Task: estimate the r²SCAN+rVV10 result for 2L-WS$_{2}$ on 1L-MoS$_{2}$ (AbA BaB AbA stacking) (site order bottom to top, uppercase = anion, coherently strained layers) (remark: not checked against measurements).
Answer: absolute Γ-point VBM position (referenced to the vacuum above) -5.435 eV, layer-resolved VBM weight (layer 1, numbered bottom to top) 14 %, layer-resolved VBM weight (layer 2, numbered bottom to top) 60 %, layer-resolved VBM weight (layer 3, numbered bottom to top) 26 %, conduction band edge at K with respect to the vacuum level above the slab -4.359 eV and layer-projected weight of the conduction band minimum (CBM) on layer 1 from the bottom 100 %

Task: estimate the r²SCAN+rVV10 result for an antiparallel bilayer of MoSe2 in AbA CbC stacking (sites lettered from the bottom, anions in capitals) (remark: not checked against measurements).
Answer: absolute Γ-point VBM position (referenced to the vacuum above) -5.420 eV, layer-resolved VBM weight (layer 1, numbered bottom to top) 50 %, layer-resolved VBM weight (layer 2, numbered bottom to top) 50 %, conduction band edge at K with respect to the vacuum level above the slab -4.010 eV, layer-projected weight of the conduction band minimum (CBM) on layer 1 from the bottom 50 % and layer-projected weight of the conduction band minimum (CBM) on layer 2 from the bottom 50 %

Task: estimate the DFT-PBEsol result for monolayer SnS in the SnS-type structure (relaxed from a polar initial structure) (remark: not checked against measurements).
Answer: energy of the valence band top measured from the vacuum level above -4.451 eV and vacuum-aligned CBM (top-side vacuum reference) -3.208 eV

Q: What does rev-vdW-DF2 give for a 4-layer stack of InSe in AbbA BccB CbbC BaaB stacking (atomic planes listed from the bottom, A/B/C for anions and a/b/c for cations) (remark: not checked against measurements)?
A: The energy of the valence band top measured from the vacuum level above is -5.648 eV and the vacuum-aligned CBM (top-side vacuum reference) is -5.038 eV.

Task: estimate the HSE06 on r²SCAN+rVV10 geometries result for 8 ML WSe$_{2}$ in the AbA BcB CaC AbA BcB CaC AbA BcB stacking arrangement (atomic planes listed from the bottom, A/B/C for anions and a/b/c for cations) (remark: not checked against measurements).
Answer: absolute Γ-point VBM position (referenced to the vacuum above) -5.314 eV, layer-resolved VBM weight (layer 1, numbered bottom to top) 0.00 %, layer-resolved VBM weight (layer 2, numbered bottom to top) 0.00 %, layer-resolved VBM weight (layer 3, numbered bottom to top) 0.00 %, layer-resolved VBM weight (layer 4, numbered bottom to top) 2 % and layer-resolved VBM weight (layer 5, numbered bottom to top) 11 %

Task: estimate the optB86b-vdW result for a van der Waals heterostructure of monolayer BN on polar monolayer Ga$_{2}$Se$_{3}$ (α-In$_{2}$Se$_{3}$ structure) (√7×√7 on √3×√3 cells, rotated by 11°, the polar layer strained to fit, the polar layer's dipole towards BN, which lies on its fourfold side) (remark: not checked against measurements).
Answer: energy of the valence band top measured from the vacuum level above -4.956 eV and vacuum-aligned CBM (top-side vacuum reference) -4.047 eV

Q: What does optB86b-vdW give for 2L PtSe$_{2}$ with antiparallel AbC-AcB stacking order (in-plane lattice strained -2% along both axes, site letters run upward, cations lowercase and anions uppercase) (remark: not checked against measurements)?
A: The energy of the valence band top measured from the vacuum level above is -5.226 eV and the vacuum-aligned CBM (top-side vacuum reference) is -4.600 eV.

Q: What does r²SCAN+rVV10 give for a bilayer of α-In2Se3 (fourfold side down) on α-In2Se3 (fourfold side up) in AcBbA BcCaB stacking (under a vertical pressure of 2 GPa, sites lettered from the bottom, anions in capitals) (remark: not checked against measurements; a layer's own planes slip at some shifts, so it may keep its form only by symmetry)?
A: The valence band maximum at 0.30 of the way from Γ to M relative to the upper vacuum level is -6.745 eV, the layer-resolved VBM weight (layer 1, numbered bottom to top) is 17 %, the layer-resolved VBM weight (layer 2, numbered bottom to top) is 83 %, the conduction band minimum at Γ relative to the top vacuum level is -5.805 eV, the layer-projected weight of the conduction band minimum (CBM) on layer 1 from the bottom is 47 % and the layer-projected weight of the conduction band minimum (CBM) on layer 2 from the bottom is 53 %.

Q: What does HSE06 on r²SCAN+rVV10 geometries give for a CuInP2S6-type monolayer of CuInP2S6 (at +1% biaxial strain, relaxed from a polar start, dipole pointing up) (remark: not checked against measurements)?
A: The absolute K-point VBM position (referenced to the vacuum above) is -6.566 eV and the conduction band minimum at Γ relative to the top vacuum level is -3.840 eV.

Q: What does PBEsol with spin-orbit coupling give for 1L-GeSe in the SnS-type phase (uniaxial strain ε = +2% (zigzag), other in-plane axis fixed, optimized from a polar initial guess) (remark: not checked against measurements)?
A: The valence band maximum relative to the vacuum above (at 0.75 of the way from Γ to X) is -4.539 eV and the conduction band minimum relative to the vacuum above (at 0.80 of the way from Γ to X) is -3.581 eV.

Task: estimate the rev-vdW-DF2 result for AbA-BcB-AbA-stacked 3-layer WS$_{2}$ (atomic planes listed from the bottom, A/B/C for anions and a/b/c for cations) (remark: not checked against measurements).
Answer: energy of the valence band top measured from the vacuum level above -5.389 eV and vacuum-aligned CBM (top-side vacuum reference) -4.175 eV

Q: What does rev-vdW-DF2 with spin-orbit coupling give for monolayer H-WTe2 on a polar monolayer of α-In2Se3 (2×2 on √3×√3 cells, rotated by 30°, the polar layer strained to fit, the polar layer's dipole towards H-WTe2, which lies on its fourfold side) (remark: not checked against measurements)?
A: The valence band maximum relative to the vacuum above (at K in the supercell's folded zone) is -4.646 eV, the layer-resolved VBM weight (layer 1, numbered bottom to top) is 0.00 %, the layer-resolved VBM weight (layer 2, numbered bottom to top) is 100 %, the CBM at Γ of the folded supercell Brillouin zone, referenced to the top vacuum level is -4.316 eV, the layer-projected weight of the conduction band minimum (CBM) on layer 1 from the bottom is 82 % and the layer-projected weight of the conduction band minimum (CBM) on layer 2 from the bottom is 18 %.